Calculations on Zn₂CdHgSe₄ in I-42m with SevenNet-0+D3(BJ) (machine-learned potential) yield an atomic volume of 25.8 A^3/atom.